DFT results

[DFT-r2SCAN] hexagonal SmPd₂Al₃ (P6/mmm): mean on site force constant (Sm) = 100 N/m, mean on site force constant (Pd) = 98 N/m, mean on site force constant (Al) = 116 N/m
[DFT-r2SCAN] tetragonal BaCr₂As₂ (I4/mmm): mean on site force constant (Ba) = 53 N/m, mean on site force constant (Cr) = 119 N/m, mean on site force constant (As) = 121 N/m
[DFT-r2SCAN] tetragonal MnFe₂Co₃ (P4/mmm): mean on site force constant (Mn) = 192 N/m, mean on site force constant (Fe) = 201 N/m, mean on site force constant (Co) = 197 N/m
[r2SCAN+U+rVV10] tetragonal vanadyl molybdate (P4/n): mean on site force constant (V) = 500 N/m, mean on site force constant (Mo) = 940 N/m, mean on site force constant (O) = 274 N/m
[r2SCAN+rVV10] hexagonal zinc telluride (P6₃mc): mean on site force constant (Zn) = 88 N/m, mean on site force constant (Te) = 126 N/m
[DFT-r2SCAN] tetragonal RbTlMgF₄ (I4mm): mean on site force constant (Rb) = 46 N/m, mean on site force constant (Tl) = 41 N/m, mean on site force constant (Mg) = 186 N/m, mean on site force constant (F) = 78 N/m
[DFT-r2SCAN] tetragonal RuOF (P4₂/m): mean on site force constant (Ru) = 443 N/m, mean on site force constant (O) = 291 N/m, mean on site force constant (F) = 125 N/m
[DFT-r2SCAN] A15 V₃Ir: mean on site force constant (V) = 193 N/m, mean on site force constant (Ir) = 243 N/m
[DFT-r2SCAN] tetragonal TiSnO₄ (I4̄m2): mean on site force constant (Ti) = 323 N/m, mean on site force constant (Sn) = 458 N/m, mean on site force constant (O) = 229 N/m
[DFT-r2SCAN] orthorhombic Mg₃ZnO₄ (Pmmm): mean on site force constant (Mg) = 184 N/m, mean on site force constant (Zn) = 152 N/m, mean on site force constant (O) = 185 N/m
[r2SCAN+rVV10] RbAuBr2Cl2 (C2/c): mean on site force constant (Rb) = 23 N/m, mean on site force constant (Au) = 273 N/m, mean on site force constant (Br) = 77 N/m, mean on site force constant (Cl) = 92 N/m
[DFT-r2SCAN] triclinic LuWO₄Cl (P1̄): mean on site force constant (Lu) = 198 N/m, mean on site force constant (W) = 1052 N/m, mean on site force constant (O) = 285 N/m, mean on site force constant (Cl) = 71 N/m
[r2SCAN+U] natalyite (NaVSi₂O₆): mean on site force constant (Na) = 63 N/m, mean on site force constant (V) = 327 N/m, mean on site force constant (Si) = 728 N/m, mean on site force constant (O) = 334 N/m
[DFT-r2SCAN] tetragonal BiGaCrO₆ (P4₂nm): mean on site force constant (Bi) = 416 N/m, mean on site force constant (Ga) = 227 N/m, mean on site force constant (Cr) = 359 N/m, mean on site force constant (O) = 206 N/m
[DFT-r2SCAN] orthorhombic Ca₅Ge₂P₆ (Pbam): mean on site force constant (Ca) = 78 N/m, mean on site force constant (Ge) = 162 N/m, mean on site force constant (P) = 113 N/m
[DFT-r2SCAN] orthorhombic Gd₂SnS₅ (Pbam): mean on site force constant (Gd) = 116 N/m, mean on site force constant (Sn) = 164 N/m, mean on site force constant (S) = 113 N/m